With ΔSCF r2SCAN with Berry-phase dipoles, we obtain for NV⁻ in 3C-SiC with cap Ge+Ge+Ge at (−2, −2, +1.2)% strain a linear Stark dipole along the z axis of 1.05 D.